## gaseous Pd(hfac), name: (hexafluoroacetylacetonato)palladium
ωB97X-D3(BJ) results
Pd–O distance (center to ligand): 2.085 Å
θ(O–Pd–O): 94 degrees